DFT results

1. Si-C bond-breaking step in wet etching of low-k OSG (modeled by the SiF₃-CH₃ cluster) by HF plus H₃O⁺ in water, 3 more waters included explicitly, 1 mol dm⁻³ etchant with its components already associated, proceeds associatively: DLPNO-CCSD(T)/CBS//B3LYP-D4 plus ωB97M-V/SMD solvation (remark: this method missed its lab check) ΔG(separated reactants → reactant complex) at 25 °C 35.3 kJ mol⁻¹, ΔG‡(TS1) vs. separated reactants (Si–F formation, 25 °C) 58.6 kJ mol⁻¹, ΔG(INT) vs. separated reactants (adduct, 25 °C) 51.6 kJ mol⁻¹, Gibbs energy of the second transition state relative to the separated reactants (Si-O forms, Si-C breaks and H transfer, 25 °C) 158.2 kJ/mol, ΔG(separated reactants → product complex) at 25 °C -45.7 kJ mol⁻¹
2. cleavage of the silicon–chlorine bond by aqueous F⁻ on a halogen-etched silicon surface modeled as a Si(SiH₃)₃–Cl cluster, no further explicit waters, etchant at 1 mol/L, direct path with no adduct: DLPNO-CCSD(T)/CBS//B3LYP-D4 plus ωB97M-V/SMD solvation (remark: this method missed its lab check; with so few waters the separated reactants lie too high, so the etchant seems too reactive) ΔG(separated reactants → reactant complex) at 25 °C 17.0 kJ mol⁻¹, ΔG(separated reactants → product complex) at 25 °C -104.4 kJ mol⁻¹